Calculated properties

Q: What does LDA (VWN) give for BaCaBiBr (R-3m) (-4.5% uniaxial strain along [1-100], other dimensions held) (remark: doubtful)?
A: The me* is 0.65 m_e.